Computed values

With CHGNet 0.3.0 (machine-learned potential), we obtain for rhombohedral Li$_2$SbNbO$_6$ in #148 a K$_0$ of 129 GPa.
With MACE-MPA-0 (machine-learned potential), we obtain for tetragonal Ba$_3$ZrPb$_2$O$_9$ in #123 a V/N of 16.1 Å^3/atom.
Calculations on monoclinic Mg$_{17}$La$_2$Mn$_4$ in #8 with DFT-PBE yield a calculated k-mesh bandgap (can be wider than the actual bandgap, values under 0.1 eV given as 0) of 0.00 eV.
Calculations on hexagonal InBP$_2$ in #187 with rVV10 yield a formation energy per atom of 0.95 eV/atom.